Simulation summary

CaHf(BO3)2 (R-3) by r2SCAN+U, scaled to measurement => r2SCAN+U-derived photon energy of Mn(II) emission 2.27 eV
Ga4SnSb2Te (I-42m), carriers: electrons by HSE06 => minimum vertical separation between the two lowest conduction bands near the CBM (HSE06, up to 5 eV) 0.12 eV
Bi12AuGa11O48 (C2/m) by HSE06 => volume per atom 11.8 Å³ per atom
Th2CmO6 (Immm) by HSE06 => computed minimum direct energy gap 1.59 eV